Simulation summary

Crystal & Symmetry & Functional & Remark & Magnetic moment per atom [μ_B/atom] \\
\hline
Fe7O11 & C2/c & r2SCAN+U & - & 0.0 \\
magnesium metasilicate (MgSiO$_{3}$) & No. 4 & r2SCAN & - & 0.0 \\
Li$_{2}$Y$_{2}$Ge$_{2}$Mo$_{9}$O$_{24}$ & No. 160 & r2SCAN+rVV10 & - & 0.0 \\
Ni5Mn4Al6Ge3O24 & Cm & r2SCAN & - & 0.2 \\
magnesium cobalt sulfide MgCoS$_{2}$ & No. 33 & r2SCAN+rVV10 & - & 0.0 \\
barium zinc oxide BaZn$_{4}$O$_{5}$ & No. 38 & r2SCAN & - & 0.0 \\
W$_{3}$SiN$_{6}$ & No. 187 & r2SCAN & - & 0.0 \\
potassium magnesium titanium telluride K$_{4}$MgTi$_{4}$Te$_{9}$ & No. 156 & r2SCAN & the magnetic order is undecided & 0.2 \\
RuIrSn6 & P4/n & r2SCAN & - & 0.0 \\
gallium chromium vanadium nitride GaCr$_{2}$VN$_{2}$ & No. 187 & r2SCAN & - & 0.0 \\
copper magnesium oxide Cu$_{2}$Mg$_{2}$O$_{3}$ & No. 123 & r2SCAN & - & 0.0 \\
gadolinium iridium oxide Gd$_{2}$IrO$_{5}$ & No. 130 & r2SCAN+rVV10 & the magnetic order is undecided & 1.4 \\
zinc-blende indium bismuthide & - & r2SCAN+rVV10 & - & 0.0 \\
Fe2Rh3Si & P4/mmm & r2SCAN & the magnetic order is undecided & 1.4 \\
HgSbSe & No. 166 & r2SCAN+D4 & - & 0.0 \\
Li2AgF6 & P42/mnm & PBE0 & - & 0.0 \\
beryllium manganese oxide Be$_{2}$MnO$_{3}$ & No. 33 & r2SCAN+U & - & 0.0 \\
strontium cobalt phosphide Sr$_{5}$CoP$_{4}$ & No. 65 & r2SCAN & - & 0.0 \\
Cu$_{5}$C$_{2}$S & No. 139 & r2SCAN & - & 0.0 \\
intermetallic NbMoSn$_{2}$ & No. 4 & r2SCAN & - & 0.0 \\
Al2MoO6 & C2 & r2SCAN & - & 0.0 \\
spinel Co3Se4 & Fd-3m & r2SCAN & the magnetic order is undecided & 0.0 \\
cobalt palladium zirconium oxide CoPd$_{2}$ZrO$_{6}$ & No. 1 & r2SCAN+U & - & 0.0 \\
strontium manganese sulfide Sr$_{2}$MnS$_{3}$ & No. 62 & r2SCAN & - & 0.0 \\
thallium yttrium osmium oxide Tl$_{2}$YOsO$_{7}$ & No. 65 & r2SCAN & - & 0.0 \\
GeSi$_{3}$ & No. 115 & r2SCAN & - & 0.0 \\
AgFeO(SeO$_{3}$) & No. 62 & r2SCAN+U+rVV10 & - & 0.0 \\
Be(NO$_{3}$)F & No. 24 & r2SCAN+rVV10 & - & 0.0 \\
CoSbF$_{6}$ & No. 146 & r2SCAN+U+rVV10 & - & 0.0 \\
Zn$_{2}$HfGeO$_{6}$ & No. 132 & r2SCAN & - & 0.0 \\
Heusler ScNi2Sn & Fm-3m & r2SCAN & - & 0.0 \\
scandium nitride Sc$_{3}$N & No. 166 & r2SCAN & - & 0.0 \\